Computed values

hexagonal lanthanum sesquioxide, Y_La–Y_La center, Q = +1, S = 1/2, point group ~Cs / DFT-HSE06 / total spin population on the La atoms 0.00 electrons / total spin population on the O atoms 1.02 electrons / total spin population on the Y atoms -0.02 electrons